Simulation summary

crystal; space group; method; remark; share of the crystal's semilocal gap that the face keeps [%]
Ga2Si2O7; P2_1/c; derived from a search for surface states (r2SCAN); -; 84
Ag2MgSnSeS3; Cm; derived from a search for surface states (r2SCAN+rVV10); a learned potential puts a cut that couldn't be used 0.16 J/m² lower; 88
Ca2SnO4; Pbam; derived from a search for surface states (r2SCAN); may differ on a face or cut of like energy; 82
Hg2BeTe3; Cc; derived from a search for surface states (r2SCAN); may differ on a face or cut of like energy; 100